DFT results

According to HSE06, the V(Al)-N(O) associate in theta-Al2O3 (C2/m) (charge -2, spin 1, on the Al site with 4 O at a mean 1.77 Å and the O site with 3 Al at a mean 1.83 Å, about Cs symmetry) has a total net spin on aluminum atoms of 0.02 electrons, a total net spin on nitrogen atoms of 1.75 electrons and a total net spin on oxygen atoms of 0.22 electrons.
At the DD-PBE0 on HSE06 geometries level, the Mg(Al)-Ca(Al) associate in AlN (q = -1, S = 1/2, approximate Cs symmetry) shows a total net spin on aluminum atoms of 0.00 electrons, a total net spin on calcium atoms of 0.05 electrons, a total net spin on magnesium atoms of 0.00 electrons and a total net spin on nitrogen atoms of 0.95 electrons.